With LAK with a full core hole on r2SCAN geometries, we obtain for an O atom (neighbours Ga at 1.89 Å (which has 4 O), Zn at 1.94 Å (4 O), In at 2.17 Å (5 O), Zn at 2.21 Å (4 O)) in reduced-density amorphous InGaZnO4 (ρ = 5.24 g cm⁻³) (sample 1, generated by quenching, no defect introduced, smeared by 1 eV, energy axis anchored to the peak position measured for ZnO) (remark: such values missed their lab check; a learned potential made the glass) an E_onset (O K-edge, σ = 0.25 Mb) of 532.36 eV, a centre of gravity of the oxygen K-edge X-ray absorption spectrum over 528–548 eV of 538.09 eV and an O K-edge absorption peak energy (single peak) of 536.0 eV.
Calculations on the gas-phase reaction PH2Cl → PH + HCl with ωB97M-V//PBE0-D3(BJ) (remark: not checked against measurements) yield a ΔH_298K for the reaction of 227.6 kJ/mol, a reaction Gibbs free energy at 298 K and 1 bar of 190 kJ/mol, a reaction Gibbs free energy at 500 K and 1 bar of 164 kJ/mol and a reaction Gibbs free energy at 700 K and 1 bar of 137 kJ/mol.
With r2SCAN ΔSCF on r2SCAN+rVV10 geometries, we obtain for a C atom (in C8H21HfN2O2; bonded to 2 H, O and C; one of 2 alike) of the adsorbed product of the step O-Hf(NEtMe)3* + glycol → O-Hf(NEtMe)2(OCH2CH2OH)* + HNEtMe (earlier: Hf(NEtMe)4 binds at O-H and loses NEtMe as HNEtMe) on α-cristobalite SiO2(101) surface with 4.9 single silanol groups per nm² (surface concentration Γ = 0.61 nm⁻²) (remark: not checked against measurements; the product may have lower forms) a core-level C 1s binding-energy shift (relative to C bonded to 2 H, O and C in gaseous glycol) of 0.07 eV, an initial-state part of the C 1s shift (relative to C bonded to 2 H, O and C in gaseous glycol) of 1.08 eV and a final-state (screening) part of the C 1s shift (relative to C bonded to 2 H, O and C in gaseous glycol) of -1.01 eV.
Calculations on interstitial carbon at the Σ3 (112)[1-10] symmetric tilt GB in RuAl (CsCl structure type) (1 solute atom per 0.87 nm²) with RPBE (remark: not checked against measurements) yield a Rice-Wang strengthening energy per solute atom (positive = strengthening, negative = embrittling), solute in its most stable site on either fracture surface of -0.37 eV.
Calculations on HCl adsorbed on H-terminated 4H-SiC(000-1), with one H on each top C atom (intact molecule, surface coverage 1.02 nm^-2) with r2SCAN+rVV10 yield a surface deformation energy of 0.01 eV, an adsorbate contribution to the deformation energy of 0.00 eV, an interaction energy of the deformed adsorbate and surface of -0.18 eV, an E_ads,nl (nonlocal dispersion part of the adsorption energy) of -0.10 eV, an adsorption-induced change in zero-point energy of 0.03 eV and a highest normal-mode wavenumber of the adsorbate in the harmonic approximation of 2875 cm^-1.
With rev-vdW-DF2, we obtain for MoH2(cyclo[CCHCHCHCH])Cp adsorbed on Mo(111) (remark: this method missed its lab check) an E_form (ref. Mo(s), CH4(g), H2(g)) of 6.81 eV.
Calculations on HCHO on clean monoclinic HfO2(-111) (intact molecule, surface coverage 0.76 nm^-2) with r2SCAN+rVV10 (remark: a bond of the surface opens) yield a Bader charge on the adsorbate (net, positive for electron loss) of -0.11 e and a change in vacuum level on adsorption of -0.06 eV.
With RPBE-D3//r2SCAN+rVV10, we obtain for atomic Cl adsorbed on Si(100)-(2×1), with one Cl on each dimer atom (at an adsorbate coverage of 0.85 per square nanometre) (remark: not checked against measurements; a bond of the surface opens) a binding energy to the surface (negative if bound) of -1.29 eV and a binding energy relative to ½ Cl2 (negative = more stable than ½ Cl2) of 0.00 eV.
Calculations on the reaction Si-O + NH3 → Si-NH2 + H-O of one molecule with one Si-O bond in amorphous Si28B6P4O75 (BPSG, 3 B : 2 P : 14 Si) (for one representative 1.61 Å Si–O bond, attacked Si coordinated by 4 O, leaving O by 2 Si, Si–O–Si angle 150°) with rev-vdW-DF2 on r2SCAN+rVV10 geometries (remark: the same calculation in r2SCAN+rVV10 missed its lab check on reaction energies; the glass is a bond-switching model) yield an E(product) − E(empty glass) − E(free molecule) of 0.93 eV.
With LAK, we obtain for TaIr (Pmma, orthorhombic) (r2SCAN-relaxed structure, b < c < a) a resistivity–mean free path product for transport along a, constant-λ approximation of 11.8 ×10⁻¹⁶ Ω m², a resistivity–mean free path product for transport along b, constant-λ approximation of 6.42 ×10⁻¹⁶ Ω m², a resistivity–mean free path product for transport along c, constant-λ approximation of 10.5 ×10⁻¹⁶ Ω m² and a ratio λ/⟨σ⟩ of mean free path to direction-averaged conductivity (constant λ) of 8.95 ×10⁻¹⁶ Ω m².
Calculations on the elementary step MoF6* + SiH3* → MoF5* + SiH3F* on Si-terminated tetragonal MoSi2(112) with rev-vdW-DF2 (remark: the saddle is only one stage's, and another may be higher; DFT didn't follow the whole path) yield a d(Mo–F) at the transition state for the bond being cleaved of 2.19 Å, a TS F···Si distance (bond formation) of 1.79 Å, a magnitude of the imaginary frequency at the transition state in the rigid-slab approximation of 257 cm^-1, a total net Bader charge of the adsorbed species in the TS geometry of -0.88 e and a ΔE_ZPE‡ for the forward reaction of 0.00 eV.
Calculations on the Si-vacancy pair (SiZn–VZn) in zincite (ZnO) (charge +2, spin 1, about Cs symmetry, nucleus: Zn with 4 O at 1.94 to 2.00 Å, 2.0 Å from the atom with the most spin, mean of 2 alike, the higher in isotropic coupling's size of 2 such) with PBEsol on HSE06 geometries yield a quadrupole coupling constant of ⁶⁷Zn of 11.5 MHz and a site spin magnetisation (Voronoi-cell integration) of 0.019 electrons.
With DFT (r2SCAN), we obtain for H interstitial in amorphous Ga-Zn-O (Ga:Zn = 1:5) (hydroxyl on Ga and Zn (O–metal distances 1.89 and 1.96 Å in that order), charge +1, closest O to H outside the hydroxyl at 1.86 Å) (remark: a learned potential made the glass; this method's wavenumbers just missed their lab check) a harmonic O–H bond-stretching wavenumber of 3302 cm^-1, an oxygen–hydrogen bond length of 0.988 Å and a net Bader charge of H of 0.61 e.
Calculations on the reaction Pt(MeCp)(CH2)(CH3)2* → Pt(MeCp)(CH3)2* + CH2* on Pt(111) with RPBE//rev-vdW-DF2 (remark: this method puts whole depositions too far uphill) yield a ΔE of reaction with adsorbates at infinite separation of -0.53 eV.
Calculations on the vacancy-H pair (V_S–H_i) in 2H-WS2 (P63/mmc, hexagonal) (2H polytype, at the measured lattice, charge +1, C3v symmetry, local vibrational mode: the 2nd highest of 2, 2-fold degenerate) with hybrid DFT (HSE06) yield a harmonic frequency of 840 cm^-1.
With PBEsol on r2SCAN geometries, we obtain for interstitial Pd in TiSi2 (Fddd) (remark: not checked against measurements) a dissolution energy of Pd, referenced to bulk Pd of 2.17 eV.